{"formula": "pristine p(2×2)-reconstructed Si(100) with buckled dimers", "case": "surface Si atom (bonded to 3 Si, and to In of the adsorbate; 0.4 Å below the adsorbate-free surface's top heavy atom; one of 2 alike) beside reacted InCl3 (split into In (on Si) and 3 × Cl (on Si)), coverage 0.85 per nm²", "xc": "r2SCAN+rVV10", "remark": "other products may be lower", "shortest bond length Si-Si [Å]": 2.35, "longest bond length Si-Si [Å]": 2.41, "bond length Si-In (to the adsorbate) [Å]": 2.70}